Calculated properties

B3LYP gives ordered Zn₀.₂₅Cd₀.₇₅S in P4̄3m (remark: doubtful: it includes the strain energy of another functional's geometry) an energy of mixing ΔE_mix (reference states: CdS and ZnS, both in space group F4̄3m) of 11.44 meV per atom.